Computed values

scheelite-type CaWO₄(001)/tetragonal WO₃(001) was studied in r²SCAN+rVV10, where its work of interfacial separation equals 0.690 J/m², its closest atomic contact across the interface equals 2.23 Å and its interface dipole potential equals -0.681 eV.